Computed values

Task: estimate the r2SCAN result for the (131) surface of ScZr5N6 [C2/m] (ending in ScZr5N6 over ScZr5N6).
Answer: surface energy γ 1.59 J/m²